[r2SCAN ΔSCF on r2SCAN+rVV10 geometries] pristine (010) facet of Pnma NiSi (smallest lattice constant b), surface Ni atom (bonded to 6 Si, and to Ti of the adsorbate; 1.2 Å below the adsorbate-free surface's top heavy atom; one of 2 alike) beside reacted TiCl4 (split into Cl3Ti (on Ni and Si) and Cl (on Si)), surface coverage 0.89 nm⁻² (remark: its lab check passed, but had no case like this; the thin slab distorts; the surface is metastable, as it has a lower form; its calibration, in a metal, may not carry over; other products may be lower): Ni 2p3/2 BE (vs. E_F, one-point calibration to experiment) = 853.24 eV
[ωB97M-V//PBE0-D3(BJ)] gas-phase reaction ZnMe2(PH3) → ZnMe2 + PH3 (remark: not checked against measurements; a ligand is only loosely held): bond strength as the dissociation enthalpy at T = 298 K = 6.4 kJ mol⁻¹, Gibbs free energy of reaction at 298 K and 1 bar = -21 kJ mol⁻¹, Gibbs free energy of reaction at 500 K and 1 bar = -43 kJ mol⁻¹, Gibbs free energy of reaction at 700 K and 1 bar = -65 kJ mol⁻¹
[DFT-r2SCAN] non-crystalline InGaZnO4 formed by cooling at 270 kelvin per picosecond, In atom (bonded to 5 O at 2.05 to 2.27 Å), defect-free, melt-quenched sample 7 (remark: such values missed their lab check, which had only other elements; a learned potential made the glass): ¹¹⁵In quadrupolar coupling constant C_Q = -193 MHz, EFG asymmetry parameter η = 0.79
[RPBE on r2SCAN+rVV10 geometries] metal-ferroelectric-metal stack of (001)-oriented P4mm KNbO3 and Ir(001) electrodes at zero bias, 17 cation planes thick, ending in KO, fcc Ir strained to fit the film, abrupt single-domain model (remark: not checked against measurements; carriers spilled into the film in r2SCAN+rVV10, so barriers and fields reflect a pinned band edge, not the interface): out-of-plane electric field in the film (negative when opposite to the polarization) = -1.5 MV/cm